* tetragonal NiCu2Zn3 (No. 123): optB88-vdW DOS near EF (about ±0.4 eV) 0.340 states/eV per atom
* Sr2SeBr2 (R-3m), sheet, 2 layers: HSE06+D3 mean nearest-neighbour distance 3.059 Å, thickness excluding van der Waals radii 16.65 Å, average layer-to-layer distance 9.896 Å
* tetragonal LaOsGe3(100) (No. 107), film thickness 4.4 Å: PET-OMat-S (machine-learned potential) specific surface energy 1.05 J m⁻²
* orthorhombic AuAg(001) (No. 74), film thickness 10.1 Å: r2SCAN mean nearest-neighbour distance 2.866 Å, slab thickness between the outermost nuclei 8.198 Å, shortest nearest-neighbor distance 2.839 Å
* Zn2InAl2, (100)-oriented film, slab thickness of about 10 Å, indexed in the ordered cell, In atoms nearest the surface replaced with Sn: PBEsol mean nearest-neighbour distance 2.602 Å, thickness excluding van der Waals radii 8.021 Å, nearest-neighbour separation between a substitutional atom and the host film 2.912 Å
* monoclinic NaRuBi2O6(001) (No. 14), film thickness 16.0 Å: PBEsol (remark: not the ground state) maximum local spin moment 1.424 μB
* rhombohedral OsRu8As6 (No. 148): PBEsol formation energy per atom -0.02 eV/atom
* tetragonal VCr5Pd2 (No. 115): PBEsol+SOC DOS near EF (about ±0.4 eV) 1.385 states/eV per atom, ΔE_mix vs. Pm-3n V3Pd and Pm-3n Cr3Pd -0.107 meV atom⁻¹
* In8Te2Se3S3, N substituting for Se (site 3 of 3) in a sheet, 1 in 6: TASK total magnetic moment per cell 1 μB, maximum local spin moment 0.546 μB
* Pb2CdSn3S6 (P-1): r2SCAN calculated maximum gap around the Fermi energy 0.546 eV, calculated highest occupied to lowest unoccupied eigenvalue gap 0.546 eV
* orthorhombic LaY2Ag6Al6 (No. 69): r2SCAN mean interatomic distance between lanthanum and its 16 nearest neighbouring atoms 3.437 Å
* trigonal ordered Hf0.75Zr0.25S1.75Se0.25 (No. 156), neutral sulfur monovacancy (VS) (site 3 of 7), 36-atom cell, μi = μi(pure element): rVV10 energy of formation 3.60 eV